We ran ωB97M-V//ωB97X-D3(BJ) on the gas-phase dissociation WO2Me2⁻ → W(O)Me2 + O⁻ (remark: not checked against measurements; a ground state's spin is unsure) and found that its fragmentation energy at 0 K is 7.38 eV.